First-principles data

Calculations on the oxidation of the Si-Si bond in the silicon cluster model SiH2F-SiH3 by H2SO5 in aqueous solution (3 more explicit waters, c(etchant) = 1 mol/L, etchant preassembled, oxidation in multiple steps) with r2SCAN-D4/SMD//B3LYP-D4 (remark: this method missed its lab check) yield a G_rel of the reactant complex (RC) at 25 °C, with the infinitely separated reactants set to zero of 28.1 kJ/mol, a Gibbs energy of activation for TS1 measured from the separated reactants (Si-O formation and H transfer, 25 °C) of 77.2 kJ/mol, a free energy ΔG of the reaction intermediate referenced to infinitely separated reactants (adduct, 25 °C) of 60.1 kJ/mol, a relative Gibbs energy of TS2 at 25 °C (forming Si–O, breaking Si–Si and O–O, 2 H transfers, separated reactants = 0) of 49.4 kJ/mol and a ΔG of the product complex vs. separated reactants (25 °C) of -494.5 kJ/mol.
With LC-ωPBE-D3(BJ)/SMD//B3LYP-D4, we obtain for the aqueous cleavage of the Si-C bond of SiF3-CH2SiH3 (a cluster model of SiC or SiCO) by water (helped by ethylenediamine) (with 3 extra explicit water molecules and 1 M etchant, via an associative route) (remark: this method missed its lab check) a G_rel of the reactant complex (RC) at 25 °C, with the infinitely separated reactants set to zero of 26.0 kJ/mol, a Gibbs energy of activation for TS1 measured from the separated reactants (Si-O formation and H transfer, 25 °C) of 32.4 kJ/mol, a G_rel of the 1st intermediate (adduct, T = 25 °C, referenced to separated reactants) of -31.9 kJ/mol, a ΔG‡ of TS2 (Si–O bond making with H transfer, 25 °C) measured from the separated reactants of 10.4 kJ/mol, a ΔG(IM2) relative to isolated reactants (adduct, T = 25 °C) of 0.1 kJ/mol and a G_rel(TS3) referenced to separated reactants, Si-C bond cleavage plus H transfer, 25 °C of 110.0 kJ/mol.